[DFT (PBEsol)] the Σ37 (610)[001] symmetric tilt grain boundary in diamond-cubic Si (remark: from thin grains and few k-points, so it can be tenths of an eV off): energy of the highest occupied state relative to the bulk valence-band top = -0.24 eV, lowest unoccupied level with respect to the bulk conduction band bottom = 0.15 eV
[DFT (PBEsol)] Σ11 (77-1)/(-5-57)[1-10] asymmetric tilt grain boundary in rock-salt MgO (remark: from thin grains and few k-points, so it can be tenths of an eV off; the two grains' band edges are offset, which narrows the gap): energy of the highest occupied state relative to the bulk valence-band top = 0.79 eV, lowest unoccupied level with respect to the bulk conduction band bottom = -1.10 eV